Simulation summary

Within HSE, Rb3Y2Ta3O12 (Cm) is found to have a calculated min. direct gap of 4.71 eV.
Sb₆O₁₃ (Cm, #8) (treated as non-magnetic) was studied in r²SCAN, where its calculated min. direct gap equals 2.52 eV.
Within r2SCAN+rVV10, H₅O₂I (Cm, #8) is found to have a calculated min. direct gap of 3.70 eV.
Within r2SCAN+U, CsMnCrI₆ (C2, #5) is found to have a calculated min. direct gap of 0.67 eV.